Simulation summary

amorphous InGaZnO4 of low density (4.75 g/cm³), O atom (bonded to 2 In and 1 Ga; 3.90 Å from the defect) at an O vacancy (charge +2; the missing O was bonded to 2 In and 1 Zn; nearest metals In at 2.2 Å, Zn at 2.3 Å, In at 2.4 Å, Ga at 3.2 Å and In at 3.5 Å) by LAK on r²SCAN geometries (remark: such values missed their lab check; a learned potential made the glass; includes a lasting rearrangement of the glass) -> ¹⁷O quadrupole coupling constant (C_Q) 4.59 MHz